Simulation summary

With r²SCAN+rVV10, we obtain for an unsupported (111) nanosheet comprising 6 cationic layers of m-HfO2 (P21/c) (yttrium doping in the innermost layers, 2 Y in place of Hf plus 1 O vacancy per 49 Å², bare surfaces) (remark: not checked against measurements) a solution energy with chemical potentials set by bixbyite-type Y2O3 and m-HfO2 of 0.773 eV per Y and an absolute difference in vacuum-level step between the doped and undoped films of 0.24 eV.

With r²SCAN on r²SCAN+rVV10 geometries, we obtain for an unsupported (-111) nanosheet comprising 6 cationic layers of m-Hf0.5Zr0.5O2 (P21/c) (Hf and Zr in alternate planes, with 2 H2O taken up on each face, doped with 2 Y for Hf and 1 O vacancy per 44 Å² cell, dopants in the outermost cation layer at the face with the higher vacuum level before doping) (remark: not checked against measurements) a solution energy with chemical potentials set by bixbyite-type Y2O3 and m-HfO2 of -0.146 eV per Y.